Task: estimate the HSE06 ΔSCF on r2SCAN+rVV10 geometries result for a C atom (in C4H11GaN2; bonded to 2 H and N) of the adsorbed product of the step O-Ga(NMe2)2* + H → O-Ga(NMe2)(NMeCH2)* + H2 (earlier: Ga(NMe2)3 monomer binds at O-H and loses NMe2 as HNMe2) on α-cristobalite SiO2(101) with 4.9 single silanols per nm² (coverage 0.61 per nm²) (remark: its lab check passed, but had no case like this; the product may have lower forms).
Answer: C 1s BE (vs. E_vac of the adsorbate-free surface, one-point calibration to experiment) 290.26 eV